First-principles data

crystal & space group & case & functional & remark & result \\
\hline
monoclinic hafnium(IV) oxide & P2₁/c & complex of a Ta-on-Hf substitution and a C-on-O substitution, charge 0, spin 1/2, on the O site with 4 Hf at a mean 2.20 Å, about C1 symmetry, nucleus: Hf with 6 O at 2.03 to 2.29 Å and 1 C at 2.25 Å, 2.25 Å from the atom with the most spin & DD-PBE0 on HSE06 geometries & this charge is never the stable one & Voronoi atomic spin population ρ 0.024 electrons \\
4H-carborundum & P6₃mc & complex of a Ge-on-Si substitution and a B-on-C substitution, 4H polytype, charge +1, spin 1, on the hexagonal site of Si and the quasi-cubic site of C, about C1 symmetry, nucleus: Si with 3 C at 1.88 to 1.89 Å and 1 B at 1.93 Å, 1.93 Å from the atom with the most spin & HSE06 & the ground state is unsure & Voronoi atomic spin population ρ 0.002 electrons; s-orbital spin population in the atom's PAW sphere -0.004 electrons; spin-up minus spin-down p occupation in the atom's PAW sphere -0.009 electrons; d-orbital spin population in the atom's PAW sphere 0.010 electrons \\